Relaxed structures from a DFT study of Cl substituting for Si at the coincidence interface of tetragonal MoSi2(110) with N-terminated WC-type TaN(0001)

They can include metastable forms and reference structures, such as a clean host or a free molecule. Learned potentials proposed many of the starting structures, and made any amorphous part.

A slab (ClMo26N36Si51Ta27), relaxed in r2SCAN with the first 30 atoms held:
141
Lattice="9.0347 0 0 4.4959 7.8367 0 0 0 36.56" pbc="T T F"
Ta 1.524 0.861 13.285
Ta 4.496 0.863 13.322
Ta 2.999 3.505 13.303
Ta 4.472 6.081 13.3
Ta 7.511 6.122 13.287
Ta 10.539 6.083 13.31
Ta 7.519 0.87 13.385
Ta 6.007 3.479 13.376
Ta 9.02 3.482 13.363
N 9.16 1.657 14.522
N 10.509 4.342 14.503
N 4.483 4.357 14.505
N 7.504 4.51 14.52
N 12.018 6.946 14.511
N 2.969 1.717 14.634
N 5.902 1.678 14.597
N 5.995 6.963 14.581
N 8.972 6.95 14.637
Si 9.589 1.343 16.235
Si 7.448 5.036 16.233
Si 5.285 6.551 16.226
Mo 7.471 7.817 16.174
Si 5.327 1.342 16.294
Si 2.987 2.552 16.283
Si 9.707 6.548 16.286
Mo 5.165 3.935 16.488
Mo 9.79 3.927 16.455
Mo 11.992 7.749 16.491
Si 11.974 5.192 16.64
Si 7.537 2.621 16.73
Cl 3.016 1.745 4.687
N 3.009 1.745 6.405
N 5.978 1.786 6.515
N 9.073 1.786 6.51
N 4.52 4.305 6.501
N 10.518 4.305 6.5
N 7.517 4.359 6.486
N 6.056 6.988 6.496
N 8.967 6.99 6.5
N 12.028 6.975 6.526
Ta 1.433 0.833 7.529
Ta 4.583 0.833 7.535
Ta 7.526 0.86 7.531
Ta 6.036 3.502 7.499
Ta 8.999 3.501 7.497
Ta 3.001 3.567 7.522
Ta 4.489 6.108 7.51
Ta 7.511 6.074 7.482
Ta 10.532 6.107 7.512
N 3.004 1.743 8.976
N 6.027 1.721 9.106
N 9.011 1.721 9.097
N 7.511 4.35 9.094
N 4.493 4.371 9.087
N 10.532 4.372 9.085
N 5.976 6.968 9.082
N 9.035 6.969 9.088
N 12.023 6.975 9.108
Ta 1.501 0.872 10.444
Ta 2.999 3.483 10.442
Ta 7.509 6.1 10.446
Ta 4.512 0.871 10.457
Ta 7.522 0.87 10.486
Ta 6.008 3.48 10.469
Ta 9.022 3.48 10.462
Ta 4.494 6.097 10.457
Ta 10.522 6.098 10.461
N 5.993 6.964 11.848
N 6.009 1.741 11.903
N 9.035 1.743 11.88
N 3.007 1.754 11.856
N 10.525 4.35 11.855
N 4.498 4.35 11.855
N 7.515 4.358 11.876
N 9.022 6.966 11.864
N 12.022 6.965 11.865
Si 6.377 7.182 18.545
Si 4.075 0.616 18.611
Mo 1.846 1.937 18.627
Mo 8.608 5.862 18.626
Si 8.632 0.599 18.669
Mo 6.338 1.928 18.703
Si 4.107 3.239 18.667
Si 10.848 4.539 18.712
Si 6.327 4.577 18.667
Mo 4.103 5.864 18.709
Si 10.862 7.176 18.669
Si 8.641 3.261 18.771
Si 5.233 1.286 20.947
Si 9.77 1.286 20.925
Si 2.954 2.577 20.911
Mo 5.229 3.891 20.933
Mo 9.744 3.899 20.934
Si 7.49 5.221 20.919
Si 12.019 5.217 20.93
Si 5.217 6.511 20.926
Si 9.717 6.506 20.91
Mo 7.474 7.816 20.906
Mo 11.987 7.824 20.931
Si 7.465 2.578 20.953
Si 4.092 0.628 23.191
Si 8.614 0.625 23.195
Mo 1.838 1.945 23.183
Mo 6.361 1.927 23.202
Si 4.101 3.242 23.193
Si 8.624 3.248 23.195
Si 6.345 4.545 23.186
Si 10.859 4.54 23.205
Mo 4.086 5.865 23.166
Mo 8.614 5.851 23.175
Si 6.362 7.174 23.205
Si 10.868 7.167 23.198
Mo 5.219 3.913 25.398
Si 7.495 5.207 25.45
Si 12.015 5.199 25.4
Si 5.233 6.515 25.437
Mo 7.439 7.797 25.402
Si 5.211 1.292 25.532
Si 9.769 1.291 25.468
Si 2.986 2.549 25.529
Si 7.475 2.594 25.463
Mo 9.749 3.894 25.464
Si 9.689 6.52 25.478
Mo 11.996 7.802 25.469
Mo 6.382 2.017 27.644
Si 6.358 4.546 27.618
Si 10.994 4.517 27.572
Mo 4.148 5.846 27.619
Si 10.597 7.373 27.626
Si 8.597 0.754 27.687
Mo 1.835 1.94 27.728
Mo 8.641 5.761 27.702
Si 6.518 7.144 27.726
Si 4.198 3.243 27.797
Si 8.619 3.236 27.806
Si 7.13 0.602 29.613
Mo 10.93 5.981 29.565
Mo 4.748 7.171 29.582
Si 2.029 3.403 29.741
Si 8.927 4.58 29.925
Si 4.046 4.806 30.055

A slab (ClMo26N36Si51Ta27), relaxed in r2SCAN with the first 30 atoms held:
141
Lattice="9.0347 0 0 4.4959 7.8367 0 0 0 36.56" pbc="T T F"
Ta 1.524 0.861 13.285
Ta 4.496 0.863 13.322
Ta 2.999 3.505 13.303
Ta 4.472 6.081 13.3
Ta 7.511 6.122 13.287
Ta 10.539 6.083 13.31
Ta 7.519 0.87 13.385
Ta 6.007 3.479 13.376
Ta 9.02 3.482 13.363
N 9.16 1.657 14.522
N 10.509 4.342 14.503
N 4.483 4.357 14.505
N 7.504 4.51 14.52
N 12.018 6.946 14.511
N 2.969 1.717 14.634
N 5.902 1.678 14.597
N 5.995 6.963 14.581
N 8.972 6.95 14.637
Si 9.589 1.343 16.235
Si 7.448 5.036 16.233
Si 5.285 6.551 16.226
Mo 7.471 7.817 16.174
Si 5.327 1.342 16.294
Si 2.987 2.552 16.283
Si 9.707 6.548 16.286
Mo 5.165 3.935 16.488
Mo 9.79 3.927 16.455
Mo 11.992 7.749 16.491
Si 11.974 5.192 16.64
Si 7.537 2.621 16.73
Cl 3.006 3.508 3.406
Ta 3.009 3.513 5.683
N 3.017 1.741 6.402
N 4.55 4.385 6.39
N 10.504 4.385 6.395
N 5.98 1.775 6.545
N 9.09 1.778 6.536
N 7.527 4.381 6.549
N 5.945 7.029 6.564
N 9.1 7.033 6.575
N 12.039 6.982 6.561
Ta 1.568 0.905 7.549
Ta 7.535 0.937 7.483
Ta 4.528 6.042 7.528
Ta 10.513 6.041 7.533
Ta 7.516 6.129 7.54
Ta 4.458 0.908 7.558
Ta 6.026 3.543 7.568
Ta 9.019 3.54 7.568
N 3.007 1.611 9.108
N 6.021 1.745 9.103
N 9.015 1.744 9.096
N 7.512 4.346 9.119
N 4.633 4.423 9.1
N 10.396 4.425 9.1
N 6.014 6.957 9.11
N 8.995 6.96 9.118
N 12.02 6.953 9.091
Ta 3 3.484 10.325
Ta 1.506 0.863 10.461
Ta 4.506 0.864 10.475
Ta 7.522 0.868 10.48
Ta 6.014 3.491 10.486
Ta 9.016 3.491 10.479
Ta 4.506 6.093 10.457
Ta 7.509 6.098 10.481
Ta 10.509 6.094 10.461
N 3.006 1.766 11.85
N 4.488 4.35 11.842
N 10.535 4.349 11.843
N 6.017 1.738 11.913
N 9.026 1.739 11.889
N 7.516 4.357 11.895
N 5.989 6.962 11.863
N 9.026 6.964 11.88
N 12.022 6.968 11.869
Si 6.376 7.183 18.545
Si 4.074 0.617 18.611
Mo 1.845 1.939 18.626
Mo 8.607 5.864 18.626
Si 8.631 0.6 18.67
Mo 6.337 1.929 18.703
Si 4.106 3.24 18.667
Si 10.847 4.54 18.712
Si 6.326 4.579 18.667
Mo 4.102 5.865 18.709
Si 10.861 7.177 18.668
Si 8.64 3.262 18.771
Si 5.231 1.288 20.947
Si 9.768 1.288 20.925
Si 2.953 2.579 20.911
Mo 5.227 3.893 20.933
Mo 9.743 3.901 20.934
Si 7.489 5.223 20.919
Si 12.018 5.219 20.93
Si 5.216 6.512 20.926
Si 9.715 6.508 20.91
Mo 7.472 7.818 20.905
Mo 11.986 7.826 20.931
Si 7.463 2.58 20.952
Si 4.09 0.631 23.19
Si 8.611 0.627 23.194
Mo 1.836 1.947 23.183
Mo 6.359 1.93 23.201
Si 4.099 3.245 23.193
Si 8.622 3.251 23.195
Si 6.342 4.548 23.186
Si 10.857 4.543 23.204
Mo 4.084 5.867 23.166
Mo 8.613 5.854 23.175
Si 6.36 7.176 23.205
Si 10.866 7.169 23.198
Mo 5.217 3.916 25.397
Si 7.492 5.21 25.45
Si 12.013 5.202 25.399
Si 5.231 6.518 25.437
Mo 7.437 7.801 25.401
Si 5.208 1.295 25.532
Si 9.766 1.294 25.467
Si 2.983 2.552 25.529
Si 7.472 2.598 25.463
Mo 9.747 3.898 25.464
Si 9.687 6.523 25.477
Mo 11.994 7.805 25.469
Mo 6.379 2.021 27.643
Si 10.992 4.521 27.571
Si 6.356 4.55 27.617
Mo 4.145 5.849 27.619
Si 10.593 7.378 27.626
Si 8.593 0.759 27.686
Mo 1.831 1.944 27.729
Mo 8.639 5.765 27.701
Si 6.517 7.149 27.727
Si 4.195 3.247 27.798
Si 8.616 3.239 27.804
Si 7.126 0.606 29.612
Mo 10.929 5.985 29.564
Mo 4.745 7.177 29.581
Si 2.03 3.407 29.74
Si 8.926 4.583 29.923
Si 4.045 4.811 30.055
